DFT results

r²SCAN ΔSCF run on a-InGaZnO (In:Ga:Zn = 3:1:1), nearest metal to an H on metal at an O vacancy holding one H (charge +1) (remark: not checked against measurements; a learned potential made the glass; some sites include a lasting rearrangement of the glass) finished: Ga 2p ΔBE spread (1σ over the 8 selected sites that are Ga) = 0.32 eV, In 3d ΔBE spread (1σ over the 10 selected sites that are In) = 0.18 eV